At the r2SCAN meta-GGA level, AlLi2K3F9 (space group P-3m1) shows a states at the Fermi level of 0.19 per eV per atom.

At the r2SCAN meta-GGA level, AuCa3 (space group Cmcm) shows a states at the Fermi level of 0.85 per eV per atom.

According to r2SCAN meta-GGA, LaY2In9 (space group P4/mmm) has a states at the Fermi level of 0.46 per eV per atom.

According to r2SCAN meta-GGA, CuTbAs2 (space group P4/nmm) has a states at the Fermi level of 0.21 per eV per atom.

According to r2SCAN meta-GGA, Sn8RuLa4 (space group Pmm2) has a states at the Fermi level of 0.64 per eV per atom.

At the r2SCAN meta-GGA level, GaCaSi (space group I4_1md) shows a states at the Fermi level of 0.35 per eV per atom.

At the r2SCAN meta-GGA level, ScZr2ZnN (space group P4/mmm) shows a states at the Fermi level of 0.44 per eV per atom.

At the r2SCAN meta-GGA level, ZrBi2F11 (space group Ibam) shows a states at the Fermi level of 0.23 per eV per atom.

At the r2SCAN meta-GGA level, Sn3PtLa3 (space group C2/m) shows a states at the Fermi level of 0.52 per eV per atom.

At the r2SCAN+rVV10 level, Cs2Bi3 (space group Fmmm) shows a states at the Fermi level of 0.050 per eV per atom.

At the r2SCAN meta-GGA level, VMgGe (space group P4/nmm) shows a states at the Fermi level of 0.10 per eV per atom.

At the r2SCAN meta-GGA level, Be5Pd6Li (space group Immm) shows a states at the Fermi level of 0.23 per eV per atom.

According to r2SCAN meta-GGA, V2P (space group P-62m) has a states at the Fermi level of 0.35 per eV per atom.

At the r2SCAN meta-GGA level, MoSc2B6 (space group P6/mmm) shows a states at the Fermi level of 0.13 per eV per atom.

At the r2SCAN meta-GGA level, LaNi2Ga2 (space group I4/mmm) shows a states at the Fermi level of 0.77 per eV per atom.

According to r2SCAN meta-GGA, PdRhMg2 (space group Fm-3m) has a states at the Fermi level of 0.25 per eV per atom.